Task: estimate the HSE06 hybrid DFT result for substitutional Ti on the Si site in β-silicon nitride (overall spin moment 1 μB when the defect charge is -1, 2 μB when it is -2) (remark: such energies were too low in their lab check).
Answer: vertical photoionisation energy for electron release from charge state -2 1.16 eV and vertical emission energy for recombination of a valence band hole with the defect in charge state -2 4.60 eV

Q: What does HISS give for Au on Si's site next to In on Si's site in diamond cubic Si (space group Fd-3m) (net spin 1 μB at charge -1 and 0 μB at charge -2) (remark: such values missed their lab check)?
A: The vertical photoionisation energy for electron release from charge state -2 is 0.29 eV and the vertical emission energy for recombination of a valence band hole with the defect in charge state -2 is 1.13 eV.

Task: estimate the DD-r²SCAN result for Ir on Hf's site in monoclinic HfO2 (space group P21/c) (net spin 0 μB at charge -1 and 1 μB at charge -2) (remark: a lower electronic state was found; one charge is never the lowest (negative U); such values missed their lab check).
Answer: vertical photoionisation energy for electron release from charge state -2 4.80 eV

Q: What does HISS give for substitutional Sb on the Al site in corundum (alumina) (total magnetic moment 1 μB for q = -3 and 0 μB for q = -4, metastable configuration at q = -3) (remark: one charge is never the lowest (negative U); an unsure charge correction; such values missed their lab check)?
A: The vertical photoionisation energy for electron release from charge state -4 is 3.07 eV, the vertical emission energy for recombination of a valence band hole with the defect in charge state -4 is 6.38 eV and the vertical valence-band-to-defect transition energy, initial charge -3 is 9.44 eV.

Q: What does DD-r²SCAN give for substitutional In on the Zr site in baddeleyite (zirconia) (overall spin moment 2 μB when the defect charge is +1, 1 μB when it is 0) (remark: the same atoms are lower as another defect; the host also self-traps holes; such values missed their lab check)?
A: The vertical valence-band-to-defect transition energy, initial charge +1 is 2.11 eV.

Q: What does HISS give for Zr on La's site in hexagonal La2O3 (space group P-3m1) (net spin 0 μB at charge +1 and 1 μB at charge 0, in a metastable form at charge +1) (remark: such values missed their lab check)?
A: The vertical photoionisation energy for electron release from charge state 0 is 1.71 eV.

Task: estimate the r2SCAN meta-GGA result for Tc on Ga's site in CuAu-I ordered InGaAs2 (space group P-4m2) (net spin 1 μB at charge +1 and 0 μB at charge 0) (remark: such energies were too low in their lab check).
Answer: vertical photoionisation energy for electron release from charge state 0 0.17 eV, vertical emission energy for recombination of a valence band hole with the defect in charge state 0 0.13 eV and vertical valence-band-to-defect transition energy, initial charge +1 0.25 eV

Task: estimate the HSE06 hybrid DFT result for a N monovacancy adjacent to a H interstitial defect in wurtzite gallium nitride (overall spin moment 0 μB when the defect charge is +2, 1 μB when it is +1) (remark: one charge is never the lowest (negative U); such energies were too low in their lab check).
Answer: vertical photoionisation energy for electron release from charge state +1 1.95 eV and vertical emission energy for recombination of a valence band hole with the defect in charge state +1 1.26 eV